crystal  space group  system  method  remark  result
Ru (ruthenium metal)  P6_3/mmc  freestanding 1.17-nm-thick (10-10)-oriented thin film, 10 atomic planes, Ru termination top and bottom with bulk-truncated d12 = 0.78 Å, ordered Cl adsorption on the top side, coverage 8.7 atoms/nm², 300 K, I ∥ [0001]  RPBE on rescaled r2SCAN geometries  not checked against measurements; functionals differ widely on its moments; the adsorbed atoms are so close that they probably repel and overlap  ballistic conductance per unit width 14.0 G₀/nm; conductance per unit cross-section in the ballistic limit 0.915 ×10¹⁵ S/m²; ballistic G/A as a fraction of the bulk value 0.554; electrical conductivity normalized to the bulk value for the same constant relaxation time 0.286; majority-spin ballistic conductance fraction G_maj/(G_maj + G_min) 52 %; ballistic conductance normalised by that of the bare film for the same transport direction 0.837
gaseous CuC14H25N2O in the saturated vapor over solid Cu2(C14H25N2O)2 (C14H25N2O has SMILES COC(=NC1CCCCC1)[N-]C1CCCCC1)  -  molecular crystal in the P21/c structure, primitive cell of 2 formula units  PBE0-D4//rev-vdW-DF2  the same calculation in rev-vdW-DF2 missed its lab check on differences between like compounds; melting and decomposition are ignored; this method overstates metal-organics' vapor pressures, on average over tenfold; a very soft mode may overstate the entropy and pressure  mol. frac. at temp. where VP is 1 Torr 5.2e-20
amorphous In-Ga oxide (In:Ga = 2:1)  -  O atom (bonded to 2 In and 1 Ga; 3.74 Å from the defect) at interstitial H (charge +1; as a hydroxyl; nearest metals In at 2.5 Å, In at 2.6 Å, In at 2.8 Å, Ga at 2.8 Å and In at 3.1 Å)  HSE06 on r2SCAN geometries  such values missed their lab check; a learned potential made the glass  NQCC C_Q for ¹⁷O 5.31 MHz
CuAl  C2/m  F in an interstitial position, β = 125° cell, defect forces one Cu out of its lattice position  r2SCAN meta-GGA  -  defect relaxation volume (240-site supercell) 11.8 Å3; separation between the defect atom and its nearest Al neighbour 1.89 Å; QTAIM charge of the F defect atom -1.06 e